First-principles data

## CsBrF2 (space group R-3m)
SevenNet-l3i5 (machine-learned potential) results
remark: doubtful: it relaxed to a cell whose proportions differ from the given one's by over 8%
lowest Γ-point phonon frequency excluding acoustic modes (imaginary reported as negative): 35.40 cm-1

## In2Sc6ON (space group P4/mmm)
PBEsol results
cell volume per atom: 17.1 Å³ per atom

## cubic BaTiO3 (space group Pm-3m)
RPA@r2SCAN results
enthalpy of formation: -3.36 eV per atom
lab value: BaTiO3 (tetragonal, P4mm): formation enthalpy -1641 kJ/mol

## Cu2AgFrS2 (space group C2/c), P-1 order
r2SCAN results
directionally averaged hole effective mass (harmonic mean): 0.734 m₀
energy per atom referenced to the C2/m-ordered phase with 67% unlike pairs: 1.473 meV/atom

## Ru3Nb2Mn3 (space group Cmmm)
r2SCAN results
density: 9.112 g/cm3
average nearest-neighbour interatomic distance: 2.673 Å
lattice constant a: 6.465 Å
cell length b: 8.593 Å
unit cell dimension c: 4.289 Å
mean radius of the first coordination shell around the manganese site: 2.829 Å

## NbAlMg2O6 (space group Fm-3m)
PBEsol results
remark: doubtful
directionally averaged hole effective mass (harmonic mean): 1.401 m₀

## D022 Pd3Nb, at 4 GPa
PBEsol results
density of electronic states g(E) within roughly 0.2 eV on either side of the Fermi level: 0.458 states/eV per atom
average vF: 4.639 10⁵ m/s

## chalcopyrite CuBSe2, at 3 GPa
AM05 results
conduction-band effective mass: 0.42 m₀

## V2MoSe2Te4 (space group P3m1)
PET-OMat-S (machine-learned potential) results
remark: doubtful: it includes the strain energy of another functional's geometry
enthalpy of formation: -0.40 eV per atom

## ScNaS2 (space group R-3m), -3% uniaxial strain along [11-20]
PBEsol results
calculated smallest direct gap: 2.153 eV

## tetragonal zircon bismuth vanadium tetraoxide (space group I41/amd), +1.6% biaxial strain in the (100) plane
MACE-MPA-0 (machine-learned potential) results
strain energy: 5.843 meV/atom
average of the two in-plane principal stresses (tension taken as positive): 3.780 GPa

## Zn4MgS3Te2 (space group R3m)
PET-OMat-S (machine-learned potential) results
C44: 13.98 GPa
Poisson's ratio (Voigt–Reuss–Hill average): 0.322
longitudinal wave velocity of the polycrystalline aggregate: 4.247 km s⁻¹
polycrystalline transverse sound velocity: 2.178 km s⁻¹
Debye temperature (elastic): 250.0 K